Computed values

KNa₂MgH₅ (space group Immm, No. 71)
functional: AM05
hole effective mass (harmonic mean over directions): 1.009 mₑ

ZrGe₅Ta₂C₂ (space group I4/mmm, No. 139)
functional: HSE
electronic density of states near the Fermi level (within about 0.4 eV): 0.577 states/eV per atom
highest zone-center phonon frequency of the computed cell: 983.6 1/cm

MnAl2 (space group P4/mmm), on the lattice of MnGa2
functional: PET-OMat-S (machine-learned potential)
softest optical mode frequency at q = 0 (negative if unstable): 199.5 1/cm

TaFeNi₂ (space group I4/mmm, No. 139)
functional: HSE
electronic density of states near the Fermi level (within about 0.4 eV): 0.394 states/eV per atom
spin polarization P close to the Fermi level: 1.33 %
largest atomic spin magnetic moment: 2.940 μ_B